crystal & symmetry & theory & result \\
\hline
KHS2O7 & P21/c & DFT (r2SCAN) & size of the H NMR quadrupolar coupling C$_Q$ 0.152 MHz; position of the highest-frequency peak in the hydrogen NQR spectrum 0.121 MHz \\
SrAu4Ga8Si & P4mm & DFT (r2SCAN) & ω$_p$ 5.09 eV; rms Fermi velocity ⟨v_F²⟩^(1/2) 7.69 ×10⁵ m/s; figure of merit ρ$_{0λ}$ 15.7 ×10⁻¹⁶ Ω m²; smallest intraband plasma frequency 3.00 eV; largest principal plasma frequency 5.86 eV; product of resistivity and electron mean free path along the most favourable axis 12.2 ×10⁻¹⁶ Ω m² \\
AgBiSnSe4 & Imma & r2SCAN+rVV10 & imaginary part of the interband dielectric function at 0.5 eV 0.11; imaginary part of the interband dielectric function at 0.75 eV 2.4; imaginary part of the interband dielectric function at 1 eV 4.1; imaginary part of the interband dielectric function at 1.25 eV 5.7; imaginary part of the interband dielectric function at 1.5 eV 5.3; imaginary part of the interband dielectric function at 2 eV 2.6 \\
GdCoAl5 & P4/mmm & DFT (r2SCAN) & imaginary part of the interband dielectric function at 3 eV 17; imaginary part of the interband dielectric function at 5 eV 11 \\
Y$_2$ScAl$_2$ & P4/mbm, tetragonal & DFT (r2SCAN) & ε$_1$ at 633 nm -3.9; imaginary relative permittivity (2nk) at 633 nm 9.4 \\
Ho3Cu4Sn4 & C2/m & DFT (r2SCAN) & V/N 20.2 Å³ per atom \\
MnIn$_2$F$_8$ & C2/m, monoclinic & r2SCAN+U shifted to the HSE06 gap & direct absorption edge (α = 1 μm⁻¹) 4.11 eV; computed absorption onset energy minus bandgap 0.90 eV; direct absorption edge (α = 10 μm⁻¹) 7.00 eV; α at 589 nm (direct transitions only) 0.00 per μm; photovoltaic efficiency limit of a 0.5 μm film from direct optical transitions 0.3 % \\
NaWSbO$_6$ & Imma, orthorhombic & DFT (r2SCAN) & m*$_h$,b 1.9 mₑ; m$_h$* along c 5.0 mₑ; hole eff. mass (a direction) 8.1 mₑ \\
NaTl$_4$Np$_3$O$_{12}$ & Im$\bar{3}$m, cubic & DFT (r2SCAN) & modulus of the Np atomic spin moment with SO coupling 0.56 μ_B \\
nickel stannate (NiSnO$_3$) & R3c, rhombohedral & r2SCAN+U shifted to the HSE06 gap & direct absorption edge (α = 1 μm⁻¹) 3.61 eV; computed absorption onset energy minus bandgap 0.66 eV; direct absorption edge (α = 10 μm⁻¹) 4.66 eV; α at 589 nm (direct transitions only) 0.00 per μm; photovoltaic efficiency limit of a 0.5 μm film from direct optical transitions 1.7 % \\
Mn$_2$MoAl & P4/mmm, tetragonal & DFT (r2SCAN) & formation energy -0.09 eV atom⁻¹ \\
8-manganese tetraphosphide & - & DFT (r2SCAN) & elastic stiffness C44 110 GPa; elastic stiffness C55 100 GPa; elastic stiffness C66 169 GPa; elastic stiffness C15 13.1 GPa; elastic stiffness C25 1.4 GPa; elastic stiffness C35 17.4 GPa \\
Sr7Ru4O19 & C2/m & hybrid DFT (HSE06) & computed VBM–CBM gap 0.50 eV \\
KNpVO$_6$ & C2, monoclinic & DFT (r2SCAN) & computed VBM–CBM gap 1.23 eV \\
Sr$_2$ZnSnN & P2$_1$/m, monoclinic & r2SCAN+rVV10 & average Bader charge of Sr 1.41 e; average Bader charge of Zn 0.06 e; average Bader charge of Sn -1.09 e; average Bader charge of N -1.78 e \\
HfZrTiNi$_2$Pd$_2$As$_4$ & Pm, monoclinic & DFT (r2SCAN) & per-atom electron population of the occupied Ni(3d) states 8.9; barycentre of the filled part of the Ni 3d band referenced to the Fermi energy -2.16 eV; per-atom electron population of the occupied Pd(4d) states 9.2; barycentre of the filled part of the Pd 4d band referenced to the Fermi energy -3.81 eV; per-atom electron population of the occupied As(4s) states 1.5; barycentre of the filled part of the As 4s band referenced to the Fermi energy -12.26 eV \\
Sc$_6$AtO$_{12}$ & R$\bar{3}$, rhombohedral & DFT (r2SCAN) & V$_{zz}$(Sc) -4.00 ×10²¹ V/m²; asymmetry parameter of the electric field gradient at Sc 0.66; size of the Sc NMR quadrupolar coupling C$_Q$ 21.3 MHz; position of the highest-frequency peak in the scandium NQR spectrum 4.35 MHz; V$_{zz}$(At) -3.92 ×10²¹ V/m²; asymmetry parameter of the electric field gradient at At 0.00 \\
KNp(SO$_4$)$_2$ & P$\bar{1}$, triclinic & DFT (r2SCAN) & compression modulus 53 GPa \\
Ni$_4$In$_3$Ga$_2$ & C2/m, monoclinic & DFT (r2SCAN) & color coordinate L* 77; CIE 1976 a* coordinate 0.00; b* 4; C* (CIELAB color) 4 \\
HfTi2NiPd3As4 & Pm & DFT (r2SCAN) & Fermi-level density of states g(E$_F$) in the presence of SOC 0.17 per eV per atom \\
MnNi$_2$ & I4$_1$/amd, tetragonal & DFT (r2SCAN) & per-atom electron population of the occupied Mn(3d) states 5.7; barycentre of the filled part of the Mn 3d band referenced to the Fermi energy -2.45 eV; per-atom electron population of the occupied Ni(3d) states 8.8; barycentre of the filled part of the Ni 3d band referenced to the Fermi energy -2.00 eV \\
Ba$_3$Zn$_4$Sn$_2$ & C2/m, monoclinic & DFT (r2SCAN) & Fermi-level density of states g(E$_F$) in the presence of SOC 0.43 per eV per atom \\
CuRhVS$_4$ & Imma, orthorhombic & DFT (r2SCAN) & V/N 16.9 Å³ per atom \\
RhPt3 & P4/mmm & DFT (r2SCAN) & partial DOS of Rh 4d states at E$_F$ per eV and Rh atom 1.48; partial DOS of Pt 5d states at E$_F$ per eV and Pt atom 1.02 \\
Fe2RhPd3 & Cmmm & DFT (r2SCAN) & mean imaginary part of the interband dielectric function from 800 to 2500 nm 38 \\
MnZnAl$_2$ & I$\bar{4}$m2, tetragonal & DFT (r2SCAN) & V/N 14.0 Å³ per atom \\
SrPdGa & P2$_1$/c, monoclinic & DFT (r2SCAN) & ω$_p$ 2.17 eV; rms Fermi velocity ⟨v_F²⟩^(1/2) 3.43 ×10⁵ m/s; figure of merit ρ$_{0λ}$ 39.5 ×10⁻¹⁶ Ω m²; smallest intraband plasma frequency 1.97 eV; largest principal plasma frequency 2.35 eV; product of resistivity and electron mean free path along the most favourable axis 37.9 ×10⁻¹⁶ Ω m² \\
C10H10CdCl2N2S2 & C2/c & r2SCAN+rVV10 & hole effective mass at 8° from the c axis 2.8 mₑ; m$_h$ at 8° to the (100) plane normal 6.3 mₑ \\
YScGa4 & F-43m & DFT (r2SCAN) & unscreened free-electron (Drude) plasma energy 4.17 eV; energy of the lowest-lying plasmon 14.48 eV; fraction of incident sunlight absorbed by an opaque specimen 41 %; luminous transmittance of a 10 nm thick film 13 %; mean imaginary part of the interband dielectric function from 800 to 2500 nm 27 \\
CaPdCuGe2 & I-4m2 & DFT (r2SCAN) & per-atom electron population of the occupied Ge(4p) states 3.3; barycentre of the filled part of the Ge 4p band referenced to the Fermi energy -3.14 eV \\
Sc5HfIn4 & P4/mmm & DFT (r2SCAN) & V/N 22.5 Å³ per atom \\
Pb$_{12}$Ta$_9$O$_{20}$F$_{29}$ & I4/m, tetragonal & DFT (r2SCAN) & per-atom electron population of the occupied Pb(6s) states 1.9; centroid of the occupied Pb 6s PDOS (E$_{VBM}$ = 0) -4.95 eV; per-atom electron population of the occupied Pb(6p) states 0.7; centroid of the occupied Pb 6p PDOS (E$_{VBM}$ = 0) -3.69 eV; per-atom electron population of the occupied Ta(5d) states 2.3; centroid of the occupied Ta 5d PDOS (E$_{VBM}$ = 0) -3.96 eV \\